Within HSE06, the (010) surface plane of C₆H₅Br₃Se (C2/c) (top layer a half layer of Br, then 2 Se, from the bulk band edges) is found to have a VBM depth below vacuum of 6.94 eV.
The (10-17) surface of SbSiSe3 (R-3) (ending in Se over Se (out of SiSe), Si (out of SiSe), SbSe and Se, from the bulk band edges) was studied in HSE06, where its VBM depth below vacuum equals 5.25 eV.
Within HSE06, the (101̄1) surface plane of Ba₄RhO₆ (R3̄c) (top layer a half layer of Ba, then 2 O, from the bulk band edges) (remark: The ionisation energy lies outside the usual range, so it may be wrong) is found to have a VBM depth below vacuum of 4.79 eV.
Within r2SCAN, the (101) surface plane of stannite copper iron tin sulphide (top layer a half layer of Sn, then S, from the bulk band edges) is found to have a VBM depth below vacuum of 5.38 eV.
The (001) surface plane of BaMnO(BO₃) (Pnma) (top layer O, then B, 2 O, Ba and O, from the bulk band edges) was studied in HSE06, where its VBM depth below vacuum equals 5.65 eV.
Within HSE06, the (101) surface plane of Th₂N₂Te (I4/mmm) (top layer Th, then N, from the bulk band edges) is found to have a VBM depth below vacuum of 3.25 eV.
Within HSE06, the (110) surface plane of KYb(BH₄)₄ (C2/c) (top layer a half layer of K, then 4 H, from the bulk band edges) is found to have a VBM depth below vacuum of 8.24 eV.
Within r2SCAN, the (112̄0) surface plane of caesium nitrate (P3₁) (top layer O, then 2 O and Cs₃N₃O₂, from the bulk band edges) is found to have a VBM depth below vacuum of 6.18 eV.
The (100) surface plane of double perovskite Ba₂MgTeO₆ (top layer O, then 2 Ba, from the bulk band edges) was studied in r2SCAN, where its VBM depth below vacuum equals 4.15 eV.
The (111̄) surface plane of Ba₂LaMoO₆ (C2/m) (top layer O, then Ba, from the bulk band edges) was studied in HSE06, where its VBM depth below vacuum equals 2.52 eV.
Within HSE06, the (02-21) surface of Ca2Ti7O16 (R-3) (ending in O over 3 O and Ti, from the bulk band edges) is found to have a VBM depth below vacuum of 7.65 eV.
The (022̄1) surface plane of Cu₄SnP₁₀ (R3m) (top layer a half layer of P, then Sn, 3 P and CuP₃, from the bulk band edges) was studied in r2SCAN, where its VBM depth below vacuum equals 5.16 eV.